Calculations on Mg2W3O8 (P63mc) with HSE yield a calculated band gap of 3.04 eV.

With HSE, we obtain for AlSi3C3N (#156) a calculated band gap of 3.58 eV.

With HSE, we obtain for Ta2Ti2GaScO12 (#35) a calculated band gap of 3.93 eV.

Calculations on Mg4Nb2O9 (P-3c1) with HSE yield a calculated band gap of 5.38 eV.

Calculations on Cd2AsBr (#122) with HSE06+D3 yield a calculated band gap of 1.40 eV.

With r²SCAN, we obtain for CsKHfO3 (Pnma) a calculated band gap of 4.32 eV.

With r²SCAN, we obtain for Co3Ge3Si4 (Im-3m) a calculated band gap of 0.00 eV.

Calculations on WSc2O6 (#136) with HSE yield a calculated band gap of 3.99 eV.